Calculated properties

InGaO3 (space group Ibca) was studied in r²SCAN, where its calculated electronic band gap equals 2.03 eV. Experiment gives InGaO3 (β-Ga2O3 type, C2/m) a band gap of 3.3 eV (approximate).
Within r²SCAN+rVV10, NaPb2Sn2 (space group C2/m) is found to have a calculated electronic band gap of 0.00 eV.
Within HSE, NaAsTe2 (space group R-3m) is found to have a calculated electronic band gap of 1.25 eV.
K2PtCl4 (space group P4/mmm) was studied in r²SCAN, where its calculated electronic band gap equals 2.17 eV.